Simulation summary

Task: estimate the PBEsol result for MoO₆W (R3m) (P = 4 GPa) (remark: without LO-TO splitting).
Answer: ω_max(Γ) 1068 cm-1

Q: What does rev-vdW-DF2 give for Se₂Te (C2/m) (-4.5% biaxial (100) strain at constant perpendicular cell length)?
A: The mean nearest-neighbor separation is 2.537 Å, the smallest first-neighbour distance of selenium is 2.408 Å and the maximum distance from Se to its first-shell neighbors is 2.408 Å.